First-principles data

crystal; space group; system; functional; G_surf/G_total (ballistic, surface states having over 75% of their weight within 5 Å of the surface) [%]
WSi2; I4/mmm; free-standing 4.09 nm thick (110) film, 18 atomic layers, 300 K, current along [1-1-1], by projection on atomic spheres; r²SCAN; 44